crystal & theory & remark & result \\
\hline
cubic gallium nitride (110)/orthorhombic strontium pyroniobate (010) & r2SCAN+rVV10 with HSE06 band edges & - & barrier height for holes going from the film to the substrate 1.46 eV; barrier height for electrons going from the substrate to the film 0.410 eV \\
orthorhombic AlInN$_2$(100) [wurtzite (11-20)]/α-Ge$_3$N$_4$(10$\bar{1}$0) & r2SCAN+rVV10 with HSE06 band edges & - & barrier height for holes going from the film to the substrate 0.414 eV; barrier height for electrons going from the substrate to the film -0.894 eV \\
tetragonal Ca$_4$As$_2$O(001)/cubic strontium titanate (100) & r2SCAN+rVV10 with HSE06 band edges & - & barrier height for holes going from the film to the substrate 3.40 eV; barrier height for electrons going from the substrate to the film 1.93 eV \\
tetragonal zinc thiogallate (100)/cubic indium oxide (100) & r2SCAN+rVV10 with HSE06 band edges & - & barrier height for holes going from the film to the substrate 0.419 eV; barrier height for electrons going from the substrate to the film 1.39 eV \\
cubic potassium bromide (100)/cubic ErAuSn(100) & r2SCAN+rVV10 with HSE06 band edges & 4f levels left out & barrier height for holes going from the film to the substrate -4.81 eV; barrier height for electrons going from the substrate to the film 0.677 eV \\
Fm-3m Ba2MgWO6(110) on I-42d AgInS2(110) & r2SCAN+rVV10 with HSE06 band edges & - & barrier height for holes going from the film to the substrate -1.88 eV; barrier height for electrons going from the substrate to the film 0.959 eV \\
orthorhombic strontium bismuth tantalate (100)/cubic magnesium sulfide (100) & r2SCAN+rVV10 with HSE06 band edges & - & barrier height for holes going from the film to the substrate -1.10 eV; barrier height for electrons going from the substrate to the film -1.20 eV \\
trigonal lanthanum oxysulfide (0001)/cubic germanium telluride (111) & r2SCAN+rVV10 with HSE06 band edges & - & barrier height for holes going from the film to the substrate -2.77 eV; barrier height for electrons going from the substrate to the film 1.03 eV \\
tetragonal AlGaAs$_2$(112) [zincblende (110)]/orthorhombic lanthanum rhodate (100), fit 3 & r2SCAN+rVV10 with HSE06 band edges & - & barrier height for holes going from the film to the substrate 1.02 eV; barrier height for electrons going from the substrate to the film 0.625 eV \\
cubic scandium oxide (110)/tetragonal Si$_3$Ge(112) [diamond structure (110)] & r2SCAN+rVV10 with HSE06 band edges & - & barrier height for holes going from the film to the substrate -3.61 eV; barrier height for electrons going from the substrate to the film 1.25 eV \\
cubic barium fluoride (110)/tetragonal copper gallium diselenide (110) & r2SCAN+rVV10 with HSE06 band edges & - & barrier height for holes going from the film to the substrate -4.25 eV; barrier height for electrons going from the substrate to the film 3.22 eV \\
I-42d ZnSnAs2(110) on Pm-3m BaSnO3(110) & r2SCAN+rVV10 with HSE06 band edges & - & barrier height for holes going from the film to the substrate 3.20 eV; barrier height for electrons going from the substrate to the film 1.25 eV \\
Fm-3m AgCl(111) on Fm-3m CaF2(111) & r2SCAN+rVV10 with HSE06 band edges & - & barrier height for holes going from the film to the substrate 3.22 eV; barrier height for electrons going from the substrate to the film -3.92 eV \\
monoclinic titanium trisulfide (001)/B1 potassium iodide (100) & r2SCAN+rVV10 with HSE06 band edges & - & barrier height for holes going from the film to the substrate 0.258 eV; barrier height for electrons going from the substrate to the film -3.37 eV \\
wurtzite-stannite Cu$_2$CdSiSe$_4$(010)/anti-K2NiF4-type Ca$_4$P$_2$O(101) & r2SCAN+rVV10 with HSE06 band edges & - & barrier height for holes going from the film to the substrate -0.418 eV; barrier height for electrons going from the substrate to the film -0.880 eV \\
cubic Cu$_3$VS$_4$(110)/cubic indium phosphide (110) & r2SCAN+rVV10 with HSE06 band edges & - & barrier height for holes going from the film to the substrate -0.196 eV; barrier height for electrons going from the substrate to the film 0.424 eV \\
Pm-3m SrTiO3(100) on C2/m Lu2Si2O7(110) & r2SCAN+rVV10 with HSE06 band edges & - & barrier height for holes going from the film to the substrate 1.12 eV; barrier height for electrons going from the substrate to the film -2.27 eV \\
orthorhombic indium phosphate (010)/hexagonal lithium phosphide (10$\bar{1}$1) & r2SCAN+rVV10 with HSE06 band edges & - & barrier height for holes going from the film to the substrate -2.78 eV; barrier height for electrons going from the substrate to the film 0.462 eV \\
hexagonal Ba$_4$Ta$_2$O$_9$(10$\bar{1}$2)/orthorhombic ScAlN$_2$(010) [wurtzite (10-10)], fit 3 & r2SCAN+rVV10 with HSE06 band edges & - & barrier height for holes going from the film to the substrate -1.94 eV; barrier height for electrons going from the substrate to the film -0.550 eV \\
C2/m Al2O3(100) on P4/nmm BiOBr(001) & r2SCAN+rVV10 with HSE06 band edges & - & barrier height for holes going from the film to the substrate 0.0137 eV; barrier height for electrons going from the substrate to the film 3.86 eV \\
cubic barium fluoride (111)/rhombohedral antimony telluride (0001), fit 2 & r2SCAN+rVV10 with HSE06 band edges & - & barrier height for holes going from the film to the substrate -4.44 eV; barrier height for electrons going from the substrate to the film 4.19 eV \\
Pnma SrCO3(001) on P63/mmc MgMoN2(0001) & r2SCAN+rVV10 with HSE06 band edges & - & barrier height for holes going from the film to the substrate -5.85 eV; barrier height for electrons going from the substrate to the film -0.727 eV \\
cubic strontium titanate (110)/orthorhombic molybdenum trioxide (100) & r2SCAN+rVV10 with HSE06 band edges & - & barrier height for holes going from the film to the substrate 2.15 eV; barrier height for electrons going from the substrate to the film 2.28 eV \\
rhombohedral Ge$_4$As$_2$Te$_7$(0001)/rhombohedral Bi$_2$Te$_2$Se(0001) & r2SCAN+rVV10 with HSE06 band edges & - & barrier height for holes going from the film to the substrate 0.801 eV \\